DFT results

Crystal & Symmetry & Case & Theory & Remark & Work function Φ [eV] & experiment \\
\hline
Hf₅In intermetallic & P-62m, No. 189 & (10-10) face, 4.7 Å film & r2SCAN & - & 3.47 & - \\
FeCo₄ intermetallic & - & (0001)-oriented slab, about 8 Å thick ({111} on the underlying cubic axes) & LDA & - & 4.62 & - \\
V₄WRu intermetallic & Cmmm, No. 65 & (1 0 0) face, 10.5 Å film & r²SCAN+SOC & - & 4.72 & - \\
SrPdNiAl₅ intermetallic & Imm2, No. 44 & (1 0 0) face, 10.1 Å film & optPBE-vdW & - & 4.10 & - \\
PtAl4Si & R-3m & (10-10) surface, 7.3 Å film & N12 & - & 4.09 & - \\
iron cobalt germanide (Fe₂Co₃Ge) & P-3m1, No. 164 & (10-10) face, 6.9 Å film & PBEsol & - & 4.53 & - \\
TiV₃ intermetallic & Cmcm, No. 63 & (0 0 1) face, 6.3 Å film & r²SCAN+rVV10 & - & 4.81 & - \\
AgSn4Se5 & I4/m & (110) surface, 13.0 Å film & r2SCAN & - & 4.64 & - \\
Pt₇Ni₄ intermetallic & P-1, No. 2 & (1 0 0) face, 4.5 Å film & BEEF-vdW & - & 5.65 & - \\
HfIn₂ intermetallic & I4₁/amd, No. 141 & (0 0 1) face, 20.1 Å film & WC & - & 3.72 & - \\
Sr2Ga3 & Cmcm & (001) surface, 10.8 Å film & PBEsol & - & 3.27 & - \\
Co & P6/mmm, No. 191 & (0001) face, 10.4 Å film & HSE06 & doubtful: the run may have ended in a false, metastable or unconverged electronic or spin state & 4.08 & Co (P63/mmc): work function 5.2 eV (single crystal, (0001) face, angle-resolved photoemission) \\
hcp Ba & - & (10-10) face, 7.5 Å film & TM & - & 2.50 & Ba (Im-3m): work function 2.5 eV (approximate value, photoelectric) \\
ZrPd2In & - & (110) film, about 9 Å thick, with Mg for the outermost In & PBEsol & - & 3.89 & - \\
titanium ruthenium germanide (TiRu₄Ge₃) & I4/mmm, No. 139 & (1 0 0) face, 8.5 Å film & PBEsol & - & 4.77 & - \\
Zr₃Co₂Ga₄ intermetallic & C2/m, No. 12 & (0 1 0) face, 8.1 Å film & r2SCAN & - & 4.22 & - \\